DFT results

formula & symmetry & case & functional & remark & result \\
\hline
Ba4CaTa3O12 & Im-3m & - & HSE12s & - & density of states within about 0.4 eV of the Fermi level 0.231 states/eV per atom; shear modulus (Hill average) 84.68 GPa; Young's modulus (Hill average) 216.3 GPa; elastic constant C11 294.3 GPa; elastic constant C12 95.39 GPa; elastic constant C44 76.05 GPa \\
LaIrAl & Pnma & - & PBEsol & - & density of states within about 0.4 eV of the Fermi level 0.586 states/eV per atom; shear modulus (Hill average) 30.76 GPa; Young's modulus (Hill average) 84.43 GPa; Poisson's ratio (Hill average) 0.372; longitudinal speed of sound in a polycrystal 3.944 km/s; transverse speed of sound in a polycrystal 1.779 km/s \\
PdNb2Se6 & C2/m & neutral selenium vacancy (site 3 of 3), 27-atom simulation cell & LDA & - & density of states within about 0.4 eV of the Fermi level 0.334 states/eV per atom \\
TiIrAl3 & Pm-3m & - & MGGAC & - & density of states within about 0.4 eV of the Fermi level 0.574 states/eV per atom; spin polarisation near the Fermi level 51.65 %; largest spin moment on one atom 0.959 μB \\
GdPdBi & - & (110) film, ≈12 Å thick, Gd → Ce substitution at the outermost Gd sites & PBEsol & - & work function 3.31 eV \\
ScTi2N2 & Immm & (0 1 0)-oriented surface, 10.3 Å thin film & r2SCAN & - & surface energy 1.85 J/m² \\
CdZn2STe2 & Imm2 & - & PBEsol+U & - & theoretical band gap 0.77 eV \\
HfTi2Ga2 & P4/mbm & (1 0 0)-oriented surface, 7.2 Å thin film & r²SCAN+SOC & - & work function 4.02 eV \\
WMoSSe3 & Pmm2 & Sb substituting for S, 1 in 8 & mBEEF & - & theoretical widest gap near the Fermi level 1.022 eV; theoretical gap between filled and empty levels 0.000 eV \\
NiSiP2 & P-4m2 & neutral nickel vacancy, 32-atom simulation cell & HISS & - & density of states within about 0.4 eV of the Fermi level 0.250 states/eV per atom \\
MgZn4S4Te & R3m & (11-20)-oriented surface, 5.9 Å thin film & HSE06 & - & ionization potential 6.14 eV \\
BaCaRuAlO6 & F-43m & - & r2SCAN & not the ground state & net magnetic moment 0.30 μB per atom \\
filled beta-Mn-type Mo3Pd2N & - & oxygen at the nitrogen position, substituted fraction x = 1/4 & PBEsol & - & density of states within about 0.4 eV of the Fermi level 0.528 states/eV per atom \\
CsCaSbCl6 & P312 & (11-20)-oriented surface, 14.0 Å thin film & r2SCAN & - & surface energy 0.18 J/m² \\
AgInBi & F-43m & (1 1 0)-oriented surface, 4.8 Å thin film & r²SCAN+SOC & doubtful & density of states within about 0.2 eV of the Fermi level 0.568 states/eV per atom \\
V2Pt2SSe7 & Pm & neutral sulfur-on-selenium antisite (site 7 of 7), relative to the pure elements, supercell of 24 atoms & rVV10 & - & formation energy -0.27 eV \\
ScHI2 & Cmcm & - & PET-MAD-S 1.6+D3(BJ) (machine-learned potential) & - & volume 23.5 Å³ per atom \\
LaPdPb & P31m & indium at the lead position, substituted fraction x = 1/9 & PET-OMat-S (machine-learned potential) & - & substitution energy -0.21 eV \\
SrHI & P4/nmm & sheet, 1-layer slab & HSE06+BSE & - & binding energy of the lowest direct exciton 1.252 eV; energy of the lowest bright exciton 4.216 eV \\
YSc2RhAl3Si2 & Amm2 & - & SCAN+rVV10 & - & density of states within about 0.4 eV of the Fermi level 0.321 states/eV per atom \\
Zr2TiVN4 & R3m & - & optPBE-vdW & - & density of states within about 0.2 eV of the Fermi level 0.495 states/eV per atom \\
Sc2V2O7 & C2/m & (010) surface, 13.3 Å film & HSE06 & - & net magnetic moment 0.18 μB per atom \\
SrNiSi2 & R-3m & (10-10)-oriented surface, 4.5 Å thin film & TM & doubtful: it includes the strain energy of another functional's geometry & surface energy 1.33 J/m² \\
WV3Se8 & - & neutral vanadium vacancy (site 3 of 3) in a sheet, 36-atom simulation cell & r2SCAN & - & density of states within about 0.4 eV of the Fermi level 0.386 states/eV per atom; spin polarisation near the Fermi level -18.55 %; net spin moment of the cell 5.372 μB; largest spin moment on one atom 1.042 μB \\
HfWO4 & C2/m & - & PBEsol & - & volume 13.3 Å³ per atom \\
Sc2Se & P-3m1 & neutral interstitial scandium, 27-atom cell, Se-rich growth conditions & r2SCAN & doubtful: a label or description may not fit the structure that was computed & formation energy 3.81 eV \\
Fe4Co2Pt5Ni5 & Amm2 & - & r2SCAN & - & density of states within about 0.4 eV of the Fermi level 0.559 states/eV per atom; spin polarisation near the Fermi level -43.58 %; largest spin moment on one atom 3.337 μB \\
CdIn4Sb4S & Cm & Te substituting for Sb (site 4 of 4), 1 in 12 & LDA & doubtful: it includes the strain energy of another functional's geometry & substitution energy -0.01 eV \\
La6AlTe2 & P-62m & (10-10) surface, 22.4 Å film & HISS & - & density of states within about 0.2 eV of the Fermi level 0.986 states/eV per atom \\
ScMnGe & P4/nmm & (1 0 0)-oriented surface, 9.5 Å thin film & PBEsol & - & density of states within about 0.2 eV of the Fermi level 0.856 states/eV per atom; spin polarisation near the Fermi level -21.09 %; largest spin moment on one atom 2.693 μB \\
Rh4CoAl5 & P4/mmm & - & r²SCAN+rVV10 & - & net magnetic moment 0.05 μB per atom \\
Y3Sc2In2N7 & Imm2 & neutral yttrium vacancy (site 3 of 3), relative to the pure elements, supercell of 28 atoms & MACE-MPA-0+D3(BJ) (machine-learned potential) & - & formation energy 7.34 eV \\